Ba2PtAuIn4 intermetallic (Amm2)
functional: r2SCAN meta-GGA
E_form: -0.7 eV/atom

rhodium molybdenum oxide (RhMoO4) (I41md)
functional: r2SCAN+U
E_form: -1.6 eV/atom

fluorite plutonia
functional: r2SCAN+U
E_form: -3.6 eV/atom
experiment: formation enthalpy = -251 kcal/mol (298 K)

Hf2Mn3Ge (P63/mmc)
functional: r2SCAN meta-GGA
E_form: -0.4 eV/atom